Calculated properties

Compound; Space group; Case; Theory; EA [eV]
ordered PbTe0.5S0.5 (11-20) surface; R-3m, No. 166; film 8.9 angstroms in thickness; WC; 3.64